Computed values

We ran dielectric-dependent PBE0 on amorphous Er0.6Sc0.4O1.5 on InAlAs2 (remark: a learned potential made the glass; this method failed its lab check; 4f levels left out) and found that its calculated forbidden gap width of the dielectric is 5.768 eV.

We ran dielectric-dependent PBE0 on a-Zr0.8Y0.2O1.9 on Ge (remark: a learned potential made the glass; this method failed its lab check) and found that its calculated forbidden gap width of the dielectric is 5.593 eV.

We ran dielectric-dependent PBE0 on a-ZrO2 on InGaAs2 (remark: a learned potential made the glass; this method failed its lab check) and found that its calculated forbidden gap width of the dielectric is 5.448 eV.

When a-B0.5Ga0.5O0.91N0.39 on Ge is calculated with dielectric-dependent PBE0 (remark: a learned potential made the glass; this method failed its lab check), the calculated forbidden gap width of the dielectric is 5.457 eV.

When a-ZrO2 on Si is calculated with dielectric-dependent PBE0 (remark: a learned potential made the glass; this method failed its lab check), the calculated forbidden gap width of the dielectric is 5.448 eV.

When a-Si0.7B0.3O0.41N0.96 on 4H-SiC is calculated with dielectric-dependent PBE0 (remark: a learned potential made the glass), the calculated forbidden gap width of the dielectric is 5.906 eV.

We ran dielectric-dependent PBE0 on a-Si0.9Ga0.1O1.42N0.35 on Si (remark: a learned potential made the glass; this method failed its lab check) and found that its calculated forbidden gap width of the dielectric is 7.387 eV.

When amorphous Ca2Sc2O5 on 4H-SiC is calculated with dielectric-dependent PBE0 (remark: a learned potential made the glass), the calculated forbidden gap width of the dielectric is 5.651 eV.